* Fe6AlSi [Cmmm]: DFT-r2SCAN states at the Fermi level 0.40 per eV per atom
* CaNiGe2 [Immm]: DFT-r2SCAN states at the Fermi level 0.34 per eV per atom
* Rb2Pd2NpSe4 [C2/m]: r2SCAN+rVV10 states at the Fermi level 0.41 per eV per atom
* Y6RhPd2 [P21/c]: DFT-r2SCAN states at the Fermi level 0.78 per eV per atom
* Ac2PuN4 [I4/mmm]: DFT-r2SCAN states at the Fermi level 0.27 per eV per atom
* Ca3LaMn2Ir2O12 [P1]: r2SCAN+U states at the Fermi level 0.26 per eV per atom
* Li3AmAs2 [P-3m1]: DFT-r2SCAN states at the Fermi level 0.52 per eV per atom
* CrTa6C3S6 [C2/m]: DFT-r2SCAN states at the Fermi level 0.25 per eV per atom